Calculated properties

crystal, symmetry, system, theory, remark, result
ZnGaInO4, P2/m, "phosphorus-for-oxygen substitution, ordered cation arrangement, at the O site with 3 In and 1 Zn nearest neighbours, mean distance 2.12 Å, net magnetization 0 μB in charge state +7 and 1 μB in charge state +6, metastable structure in charge state +6", r²SCAN, it has rearranged away from the named sites; one charge is never the lowest (negative U); an unsure charge correction; such values missed their lab check, "relaxation energy (charge +7, from the geometry of charge +6) 1.07 eV; Huang Rhys factor (charge +7, from the geometry of charge +6) 51; effective phonon energy (charge +7, along the +7/+6 configuration coordinate) 17 meV; effective phonon energy (charge +6, along the +7/+6 configuration coordinate) 15 meV"
α-quartz SiO2, -, "iron-for-silicon substitution, μ_tot(q = +1) = 3 μB, μ_tot(q = 0) = 4 μB", HISS, such values missed their lab check, "relaxation energy (charge +1, from the geometry of charge 0) 1.03 eV; Huang Rhys factor (charge +1, from the geometry of charge 0) 23; effective phonon energy (charge +1, along the +1/0 configuration coordinate) 34 meV; relaxation energy (charge 0, from the geometry of charge +1) 1.30 eV; Huang Rhys factor (charge 0, from the geometry of charge +1) 29; effective phonon energy (charge 0, along the +1/0 configuration coordinate) 37 meV"
monoclinic ZrO2, P21/c, "zirconium-site vacancy, total magnetic moment 0 μB for q = -2 and 1 μB for q = -3, metastable configuration at q = -3", HISS, one charge is never the lowest (negative U); a lower electronic state was found; such values missed their lab check, "relaxation energy (charge -2, from the geometry of charge -3) 3.96 eV"
4H-SiC, P63mc, "boron interstitial defect, μ_tot(q = 0) = 1 μB, μ_tot(q = -1) = 0 μB", HSE, one charge is never the lowest (negative U); such values missed their lab check, "relaxation energy (charge 0, from the geometry of charge -1) 0.71 eV; Huang Rhys factor (charge 0, from the geometry of charge -1) 18; effective phonon energy (charge 0, along the 0/-1 configuration coordinate) 35 meV; relaxation energy (charge -1, from the geometry of charge 0) 0.93 eV; Huang Rhys factor (charge -1, from the geometry of charge 0) 14; effective phonon energy (charge -1, along the 0/-1 configuration coordinate) 65 meV"
diamond cubic Si, Fd-3m, "gold substitutional neighboring a carbon substitutional, μ_tot(q = 0) = 1 μB, μ_tot(q = -1) = 2 μB", HSE, the spin is unsure; such values missed their lab check, "relaxation energy (charge 0, from the geometry of charge -1) 0.11 eV; Huang Rhys factor (charge 0, from the geometry of charge -1) 5.4; effective phonon energy (charge 0, along the 0/-1 configuration coordinate) 20 meV; relaxation energy (charge -1, from the geometry of charge 0) 0.12 eV; Huang Rhys factor (charge -1, from the geometry of charge 0) 5.6; effective phonon energy (charge -1, along the 0/-1 configuration coordinate) 21 meV"
β-Ga2O3, C2/m, "carbon interstitial defect, total magnetic moment 1 μB for q = +1 and 0 μB for q = 0, metastable configuration at q = +1", HSE, one charge is never the lowest (negative U); such values missed their lab check, "relaxation energy (charge +1, from the geometry of charge 0) 1.22 eV; Huang Rhys factor (charge +1, from the geometry of charge 0) 29; effective phonon energy (charge +1, along the +1/0 configuration coordinate) 37 meV; relaxation energy (charge 0, from the geometry of charge +1) 1.32 eV; Huang Rhys factor (charge 0, from the geometry of charge +1) 28; effective phonon energy (charge 0, along the +1/0 configuration coordinate) 41 meV"
monoclinic HfO2, P21/c, "F on O's site, on the O site with 3 Hf neighbours at a mean 2.08 Å, net spin 0 μB at charge +1 and 1 μB at charge 0", HISS, such values missed their lab check, "relaxation energy (charge +1, from the geometry of charge 0) 1.15 eV; Huang Rhys factor (charge +1, from the geometry of charge 0) 29; effective phonon energy (charge +1, along the +1/0 configuration coordinate) 34 meV; effective phonon energy (charge 0, along the +1/0 configuration coordinate) 31 meV"
α-Al2O3, R-3c, "interstitial Au, net spin 0 μB at charge +1 and 1 μB at charge 0, in a metastable form at charge 0", DD-r2SCAN, one charge is never the lowest (negative U); it has rearranged away from the named sites; from an extrapolated curve; such values missed their lab check, "relaxation energy (charge 0, from the geometry of charge +1) 1.50 eV; Huang Rhys factor (charge 0, from the geometry of charge +1) 40"
zinc-blende Si0.5Ge0.5, -, "silicon divacancy, ordered alloy, total magnetic moment 1 μB for q = +1 and 0 μB for q = 0", HSE, the same atoms are lower as another defect; it has rearranged away from the named sites; the spin is unsure; may be a broken-symmetry spin state; such values missed their lab check, "relaxation energy (charge +1, from the geometry of charge 0) 0.08 eV; Huang Rhys factor (charge +1, from the geometry of charge 0) 7.0; effective phonon energy (charge +1, along the +1/0 configuration coordinate) 11 meV; relaxation energy (charge 0, from the geometry of charge +1) 0.14 eV; Huang Rhys factor (charge 0, from the geometry of charge +1) 11; effective phonon energy (charge 0, along the +1/0 configuration coordinate) 13 meV"
C, Fd-3m, "Fe on C's site, net spin 0 μB at charge 0 and 1 μB at charge -1", r²SCAN, such values missed their lab check, "relaxation energy (charge 0, from the geometry of charge -1) 0.21 eV; Huang Rhys factor (charge 0, from the geometry of charge -1) 4.2; effective phonon energy (charge 0, along the 0/-1 configuration coordinate) 51 meV; relaxation energy (charge -1, from the geometry of charge 0) 0.22 eV; Huang Rhys factor (charge -1, from the geometry of charge 0) 4.3; effective phonon energy (charge -1, along the 0/-1 configuration coordinate) 51 meV"
α-GaN, -, "platinum-for-gallium substitution, μ_tot(q = -1) = 2 μB, μ_tot(q = -2) = 1 μB", HISS, such values missed their lab check, "relaxation energy (charge -1, from the geometry of charge -2) 0.90 eV; Huang Rhys factor (charge -1, from the geometry of charge -2) 41; effective phonon energy (charge -1, along the -1/-2 configuration coordinate) 19 meV; relaxation energy (charge -2, from the geometry of charge -1) 0.77 eV; Huang Rhys factor (charge -2, from the geometry of charge -1) 42; effective phonon energy (charge -2, along the -1/-2 configuration coordinate) 16 meV"
alpha-Ge, -, "oxygen substitutional, μ_tot(q = 0) = 0 μB, μ_tot(q = -1) = 1 μB", HISS, it has rearranged away from the named sites; such values missed their lab check, "relaxation energy (charge 0, from the geometry of charge -1) 0.12 eV; Huang Rhys factor (charge 0, from the geometry of charge -1) 10; effective phonon energy (charge 0, along the 0/-1 configuration coordinate) 12 meV; relaxation energy (charge -1, from the geometry of charge 0) 0.12 eV; Huang Rhys factor (charge -1, from the geometry of charge 0) 11; effective phonon energy (charge -1, along the 0/-1 configuration coordinate) 12 meV"
beta-Si3N4, P63/m, "interstitial H, net spin 0 μB at charge +1 and 1 μB at charge 0, in a metastable form at charge 0", HSE, one charge is never the lowest (negative U); from an extrapolated curve; such values missed their lab check, "relaxation energy (charge 0, from the geometry of charge +1) 1.22 eV; Huang Rhys factor (charge 0, from the geometry of charge +1) 22"
ordered Hf0.5Zr0.5O2, Pc, "copper-for-hafnium substitution, μ_tot(q = +1) = 4 μB, μ_tot(q = 0) = 3 μB", r²SCAN, one charge is never the lowest (negative U); the same atoms are lower as another defect; the spin is unsure; one charge would lose its carrier to a band; from an extrapolated curve; such values missed their lab check, "relaxation energy (charge +1, from the geometry of charge 0) 0.52 eV; Huang Rhys factor (charge +1, from the geometry of charge 0) 15"
w-AlN, -, "nitrogen-on-aluminum antisite defect, μ_tot(q = +2) = 0 μB, μ_tot(q = +1) = 1 μB", DD-r2SCAN, a lower electronic state was found; such values missed their lab check, "relaxation energy (charge +2, from the geometry of charge +1) 1.12 eV; Huang Rhys factor (charge +2, from the geometry of charge +1) 17; effective phonon energy (charge +2, along the +2/+1 configuration coordinate) 62 meV; relaxation energy (charge +1, from the geometry of charge +2) 2.80 eV; Huang Rhys factor (charge +1, from the geometry of charge +2) 67; effective phonon energy (charge +1, along the +2/+1 configuration coordinate) 40 meV"